Computed values

At the LDA level, a 2D sheet of indium(I) iodide shows an ionization energy of 4.78 eV.